Computed values

formula, symmetry, method, valence-band separation Ev1 − Ev2 within the VBM spin channel [eV]
AgMn2InS4, I-42m, r²SCAN, 0.10
Na2MgCoF7, Imma, r2SCAN+U, 0.00
Na3Fe2(PO4)3, C2/c, r2SCAN+U, 0.03
Li4HfRuO6, C2, r²SCAN, 0.60